| Crystal | Case | Theory | Remark | Result |
|---|---|---|---|---|
| Pd_3 cluster on α-cristobalite SiO2(101) (2.4 OSiMe3/nm², 2.4 OH/nm²) | lowest form found, unreacted with the surface | r2SCAN+rVV10 | this method missed its lab check; may include a change of the surface itself; an atom lies within the surface; rests on an intact structure that is metastable against reacting with the surface; the flat form isn't level | binding energy per atom against isolated adatoms (positive if bound) 0.30 eV; energy to detach one atom as an isolated adatom 0.62 eV; binding energy per atom against free atoms (positive if bound) 2.18 eV |
| Ta ad-cluster of 2 atoms on Rh(111) | lowest form found, unreacted with the surface | r2SCAN+rVV10 | this method missed its lab check; the slab's magnetism may be an artefact | binding energy per atom against isolated adatoms (positive if bound) -0.21 eV; energy to detach one atom as an isolated adatom -0.42 eV; energy per atom relative to the bulk metal 0.43 eV; binding energy per atom against free atoms (positive if bound) 7.87 eV |
| Ru_2 supported on Si(100)(2×1)-Cl, two Cl per dimer (one on each dimer atom) | lowest form found, including any reaction with the surface | PBEsol | the same calculation in r2SCAN+rVV10 missed its lab check; an atom lies within the surface; the lowest form lies wholly beneath the top layer; it reacts with the surface, and a lower structure may well be missing | binding energy per atom against isolated adatoms (positive if bound) 0.49 eV; energy per atom relative to the bulk metal 0.92 eV; binding energy per atom against free atoms (positive if bound) 6.84 eV |
| supported cluster of 6 iron atoms on bare β-Si3N4(0001) | lowest form found, unreacted with the surface | rev-vdW-DF2 | the same calculation in r2SCAN+rVV10 missed its lab check; its magnetic state differs between methods; the surface is metastable, as it has a lower form; the flat form isn't level | binding energy per atom against isolated adatoms (positive if bound) -0.20 eV; energy per atom relative to the bulk metal 0.63 eV; binding energy per atom against free atoms (positive if bound) 4.41 eV; energy to split into adsorbed clusters of 4 and 2 atoms -0.98 eV; energy to split into adsorbed clusters of 3 and 3 atoms -1.53 eV |
| Pd ad-cluster of 3 atoms on Ir(111) | lowest form found, unreacted with the surface | PBEsol | the same calculation in r2SCAN+rVV10 missed its lab check | binding energy per atom against isolated adatoms (positive if bound) 0.21 eV; energy to detach one atom as an isolated adatom 0.42 eV; energy per atom relative to the bulk metal 0.27 eV; binding energy per atom against free atoms (positive if bound) 4.18 eV |
| adsorbed bismuth cluster of 2 atoms on clean distorted cubic TaN(100) | lowest form found, unreacted with the surface | RPBE | the same calculation in r2SCAN+rVV10 missed its lab check; a soft, vacancy-free slab, unlike the real crystal | binding energy per atom against isolated adatoms (positive if bound) 0.28 eV; energy to detach one atom as an isolated adatom 0.57 eV |
| Sb ad-cluster of 6 atoms on Pt(111) | lowest form found, unreacted with the surface | PBEsol | the same calculation in r2SCAN+rVV10 missed its lab check; a larger cell may hold a lower, longer shape | binding energy per atom against isolated adatoms (positive if bound) -0.49 eV; energy to detach one atom as an isolated adatom -0.77 eV; binding energy per atom against free atoms (positive if bound) 4.65 eV; energy to split into adsorbed clusters of 4 and 2 atoms -0.96 eV; energy to split into adsorbed clusters of 3 and 3 atoms -1.17 eV |
| 6-atom Mg cluster on Ru(0001) covered by a full monolayer of H in fcc hollow sites | lowest form found, unreacted with the surface | PBEsol | the same calculation in r2SCAN+rVV10 missed its lab check; a cluster changed between flat and heaped in this method | binding energy per atom against isolated adatoms (positive if bound) 0.21 eV; energy to detach one atom as an isolated adatom 0.32 eV; energy per atom relative to the bulk metal -0.03 eV; binding energy per atom against free atoms (positive if bound) 1.74 eV; energy to split into adsorbed clusters of 4 and 2 atoms 0.45 eV; energy to split into adsorbed clusters of 3 and 3 atoms -0.07 eV |
| a 3-atom Fe cluster on a free monolayer of MoS2, with one top S in 16 missing | lowest form found, unreacted with the surface | rev-vdW-DF2 | the same calculation in r2SCAN+rVV10 missed its lab check; each separated part has a vacancy of its own; rests on an intact structure that is metastable against reacting with the surface | binding energy per atom against isolated adatoms (positive if bound) -0.22 eV; energy to detach one atom as an isolated adatom -0.04 eV |
| Sb_4 on clean TaC(100) | lowest form found, unreacted with the surface | PBEsol | the same calculation in r2SCAN+rVV10 missed its lab check | binding energy per atom against isolated adatoms (positive if bound) -0.31 eV; energy to detach one atom as an isolated adatom -0.57 eV; binding energy per atom against free atoms (positive if bound) 3.29 eV |
| Bi_2 on clean RuAl(110) | lowest form found, unreacted with the surface | r2SCAN+rVV10 | this method missed its lab check; the program warned about an electronic state; the slab's magnetism may be an artefact; a cluster changed between flat and heaped in this method | binding energy per atom against isolated adatoms (positive if bound) 0.02 eV; energy to detach one atom as an isolated adatom 0.04 eV; binding energy per atom against free atoms (positive if bound) 3.89 eV |
| a 4-atom Ir cluster on bare monoclinic WO3(001) | lowest form found, unreacted with the surface | HSE06+D3(BJ)//r2SCAN+rVV10 | the same calculation in r2SCAN+rVV10 missed its lab check; an atom lies within the surface; the program warned about an electronic state | binding energy per atom against isolated adatoms (positive if bound) 1.28 eV |
| a 3-atom Ti cluster on bare NiAl(110) | lowest form found, unreacted with the surface | r2SCAN+rVV10 | this method missed its lab check | binding energy per atom against isolated adatoms (positive if bound) 0.19 eV; energy to detach one atom as an isolated adatom 0.60 eV; energy per atom relative to the bulk metal 0.79 eV; binding energy per atom against free atoms (positive if bound) 4.09 eV |
| cluster of 6 Nb atoms on graphene | lowest form found, unreacted with the surface | PBEsol | the same calculation in r2SCAN+rVV10 missed its lab check | binding energy per atom against isolated adatoms (positive if bound) 3.28 eV; energy to detach one atom as an isolated adatom 4.43 eV; energy per atom relative to the bulk metal 2.43 eV; energy to split into adsorbed clusters of 4 and 2 atoms 5.88 eV; energy to split into adsorbed clusters of 3 and 3 atoms 4.79 eV |
| Pt3 adsorbed on clean wurtzite ZnO(10-10) | lowest form found, unreacted with the surface | r2SCAN+rVV10 | this method missed its lab check; the intact adatom is only metastable; rests on an intact structure that is metastable against reacting with the surface; the flat form isn't level | binding energy per atom against isolated adatoms (positive if bound) 1.08 eV; energy to detach one atom as an isolated adatom 2.00 eV |
| Mg ad-cluster of 5 atoms on Al(111) | lowest form found, unreacted with the surface | PBEsol | the same calculation in r2SCAN+rVV10 missed its lab check | binding energy per atom against isolated adatoms (positive if bound) 0.31 eV; energy to detach one atom as an isolated adatom 0.42 eV; energy per atom relative to the bulk metal 0.21 eV; binding energy per atom against free atoms (positive if bound) 1.51 eV; energy to split into adsorbed clusters of 3 and 2 atoms 0.59 eV |